First-principles data

AlGaS2 (space group C2/c, no. 15) by DFT-r2SCAN → G-modulus 6 GPa, Young's modulus 16 GPa